Calculated properties

Ti₂MnFeIr₂Al₂ [P-4m2]
functional: r2SCAN
Mn quadrupolar coupling constant CQ (absolute value): 0.655 MHz
position of the highest-frequency peak in the manganese NQR spectrum: 0.197 MHz